First-principles data

Q: What does ωB97M-V/C-PCM//B3LYP-D4 give for the wet-etch step in which NH3 in water breaks the Ga-O bond of the Ga2O3 cluster model Ga(OH)2(H2O)-OGa(OH)2(H2O) (3 further explicit waters, etchant at 1 mol/L, a path on which the metal first binds the new group) (remark: this method missed its lab check; includes the metal's uptake of water; the metal may hold too few waters; forms with a further bridge, which can be much lower, were left out)?
A: The Gibbs free energy change from the separated reactants to the bond-intact intermediate bearing a new non-water ligand on the metal center at 25 °C is -33.4 kJ/mol and the Gibbs energy at 25 °C of the second transition state, where the gallium–oxygen bond breaks, referenced to infinitely separated reactants is -10.6 kJ/mol.